Calculated properties

Au_Ta in a-Ta50N32O18, mean over sites | PBEsol on r²SCAN geometries (remark: not checked against measurements; a learned potential made the glass; some hops differ from the host atom's; only 2 sites gave a value; sites were chosen for an easy hop of the host's atom) | binding energy to a neighbouring Ta vacancy (positive if they attract) -0.08 eV
Re on Ta's site in amorphous TaN, mean over sites | PBEsol on r²SCAN geometries (remark: not checked against measurements; a learned potential made the glass; some hops differ from the host atom's; sites were chosen for an easy hop of the host's atom) | binding energy to a neighbouring Ta vacancy (positive if they attract) -0.23 eV
V substituting for Ta in amorphous Ta4N5, mean over sites | PBEsol on r²SCAN geometries (remark: not checked against measurements; a learned potential made the glass; some hops differ from the host atom's; sites were chosen for an easy hop of the host's atom) | binding energy to a neighbouring Ta vacancy (positive if they attract) -0.34 eV | activation energy of the vacancy hop relative to Ta's own (barrier difference less binding) 0.15 eV
Si_Ta in a-Ta4N, mean over sites | PBEsol on r²SCAN geometries (remark: not checked against measurements; a learned potential made the glass; sites were chosen for an easy hop of the host's atom) | binding energy to a neighbouring Ta vacancy (positive if they attract) -0.06 eV | barrier to hop into a neighbouring Ta vacancy 0.74 eV | activation energy of the vacancy hop relative to Ta's own (barrier difference less binding) 0.16 eV
Ru_Ta in a-Ru37Ta37N26, mean over sites | r2SCAN (remark: not checked against measurements; a learned potential made the glass; only 2 sites gave a value; sites were chosen for an easy hop of the host's atom) | binding energy to a neighbouring Ta vacancy (positive if they attract) -0.15 eV | barrier to hop into a neighbouring Ta vacancy 0.96 eV | activation energy of the vacancy hop relative to Ta's own (barrier difference less binding) -0.39 eV
Mo on Ta's site in amorphous Ta4N5, mean over sites | r2SCAN (remark: not checked against measurements; a learned potential made the glass; sites were chosen for an easy hop of the host's atom) | binding energy to a neighbouring Ta vacancy (positive if they attract) -0.37 eV
Re_Ta in a-Ru50Ta50, mean over sites | PBEsol on r²SCAN geometries (remark: not checked against measurements; a learned potential made the glass; only 1 site gave a value; sites were chosen for an easy hop of the host's atom) | binding energy to a neighbouring Ta vacancy (positive if they attract) -0.06 eV
Si_Ta in a-Ta4N5, mean over sites | RPBE on r²SCAN geometries (remark: not checked against measurements; a learned potential made the glass; some hops differ from the host atom's; sites were chosen for an easy hop of the host's atom) | binding energy to a neighbouring Ta vacancy (positive if they attract) 0.21 eV | activation energy of the vacancy hop relative to Ta's own (barrier difference less binding) -0.57 eV
Cu_Ta in a-Ta50N32O18, mean over sites | PBEsol on r²SCAN geometries (remark: not checked against measurements; a learned potential made the glass; sites were chosen for an easy hop of the host's atom) | binding energy to a neighbouring Ta vacancy (positive if they attract) -0.36 eV
Zn_Ta in a-TaN, mean over sites | r2SCAN (remark: not checked against measurements; a learned potential made the glass; some hops differ from the host atom's; only 2 sites gave a value; sites were chosen for an easy hop of the host's atom) | binding energy to a neighbouring Ta vacancy (positive if they attract) -0.04 eV
Na_Ta in a-Ta4N5, mean over sites | r2SCAN (remark: not checked against measurements; a learned potential made the glass; only 1 site gave a value; sites were chosen for an easy hop of the host's atom) | binding energy to a neighbouring Ta vacancy (positive if they attract) -0.71 eV | barrier to hop into a neighbouring Ta vacancy 0.96 eV | activation energy of the vacancy hop relative to Ta's own (barrier difference less binding) 0.29 eV
Na_Ta in a-Ru37Ta37N26, mean over sites | PBEsol on r²SCAN geometries (remark: not checked against measurements; a learned potential made the glass; only 2 sites gave a value; sites were chosen for an easy hop of the host's atom) | binding energy to a neighbouring Ta vacancy (positive if they attract) -0.30 eV
Rh_Ta in a-Ta4N, mean over sites | PBEsol on r²SCAN geometries (remark: not checked against measurements; a learned potential made the glass; sites were chosen for an easy hop of the host's atom) | binding energy to a neighbouring Ta vacancy (positive if they attract) -0.05 eV | barrier to hop into a neighbouring Ta vacancy 1.38 eV | activation energy of the vacancy hop relative to Ta's own (barrier difference less binding) 0.57 eV
Au on Ta's site in amorphous Ru37Ta37N26, mean over sites | RPBE on r²SCAN geometries (remark: not checked against measurements; a learned potential made the glass; only 1 site gave a value; sites were chosen for an easy hop of the host's atom) | binding energy to a neighbouring Ta vacancy (positive if they attract) -0.19 eV | barrier to hop into a neighbouring Ta vacancy 0.76 eV | activation energy of the vacancy hop relative to Ta's own (barrier difference less binding) -0.62 eV
Pd_Ta in a-Ta2N, mean over sites | r2SCAN (remark: not checked against measurements; a learned potential made the glass; some hops differ from the host atom's; only 1 site gave a value; sites were chosen for an easy hop of the host's atom) | binding energy to a neighbouring Ta vacancy (positive if they attract) 0.17 eV | activation energy of the vacancy hop relative to Ta's own (barrier difference less binding) -0.59 eV
Mg_Ta in a-Ta2N, mean over sites | RPBE on r²SCAN geometries (remark: not checked against measurements; a learned potential made the glass; sites were chosen for an easy hop of the host's atom) | binding energy to a neighbouring Ta vacancy (positive if they attract) 0.43 eV
Pt_Ta in a-TaN, mean over sites | r2SCAN (remark: not checked against measurements; a learned potential made the glass; some hops differ from the host atom's; some hops don't start from their lowest state; sites were chosen for an easy hop of the host's atom) | binding energy to a neighbouring Ta vacancy (positive if they attract) 0.53 eV | activation energy of the vacancy hop relative to Ta's own (barrier difference less binding) -1.31 eV
Mg_Ta in a-Cu50Ta50, mean over sites | RPBE on r²SCAN geometries (remark: not checked against measurements; a learned potential made the glass; only 1 site gave a value; sites were chosen for an easy hop of the host's atom) | binding energy to a neighbouring Ta vacancy (positive if they attract) 0.73 eV | barrier to hop into a neighbouring Ta vacancy 0.10 eV
Au_Ta in a-Ta50Si20N30, mean over sites | PBEsol on r²SCAN geometries (remark: not checked against measurements; a learned potential made the glass; some hops differ from the host atom's; only 2 sites gave a value; sites were chosen for an easy hop of the host's atom) | binding energy to a neighbouring Ta vacancy (positive if they attract) 0.57 eV
Ir_Ta in a-Ta4N5, mean over sites | r2SCAN (remark: not checked against measurements; a learned potential made the glass; some hops differ from the host atom's; sites were chosen for an easy hop of the host's atom) | binding energy to a neighbouring Ta vacancy (positive if they attract) -0.88 eV | activation energy of the vacancy hop relative to Ta's own (barrier difference less binding) 0.82 eV
Sn_Ta in a-TaC, mean over sites | r2SCAN (remark: not checked against measurements; a learned potential made the glass; some hops don't start from their lowest state; sites were chosen for an easy hop of the host's atom) | binding energy to a neighbouring Ta vacancy (positive if they attract) 0.88 eV
Rh on Ta's site in amorphous Ta39Al14N47, mean over sites | RPBE on r²SCAN geometries (remark: not checked against measurements; a learned potential made the glass; some hops don't start from their lowest state; only 2 sites gave a value; sites were chosen for an easy hop of the host's atom) | binding energy to a neighbouring Ta vacancy (positive if they attract) -0.94 eV | activation energy of the vacancy hop relative to Ta's own (barrier difference less binding) 0.77 eV
Ga_Ta in a-Ta36Si14N50, mean over sites | r2SCAN (remark: not checked against measurements; a learned potential made the glass; only 1 site gave a value; sites were chosen for an easy hop of the host's atom) | binding energy to a neighbouring Ta vacancy (positive if they attract) -0.38 eV | barrier to hop into a neighbouring Ta vacancy 0.46 eV | activation energy of the vacancy hop relative to Ta's own (barrier difference less binding) -0.17 eV
Al_Ta in a-TaB2, mean over sites | r2SCAN (remark: not checked against measurements; a learned potential made the glass; sites were chosen for an easy hop of the host's atom) | binding energy to a neighbouring Ta vacancy (positive if they attract) 0.10 eV | barrier to hop into a neighbouring Ta vacancy 0.63 eV | activation energy of the vacancy hop relative to Ta's own (barrier difference less binding) -1.36 eV